optB86b-vdW gives In2SnNi3 in No. 187 a volume of 17.2 Å³ per atom.